Calculations on Cu on a lattice site in elemental silicon-I with HSE06 yield a minimum Cu–Si interatomic distance in charge state -2 of 2.25 Å and an off-center displacement of Cu (charge state -2) of 0.03 Å.

Calculations on Cu at an interstitial site in GeSi3 (#115) (ordered alloy) with DD-RSH-CAM yield a minimum Cu–Si interatomic distance in charge state +1 of 2.46 Å and a minimum Cu–Si interatomic distance in charge state 0 of 2.40 Å.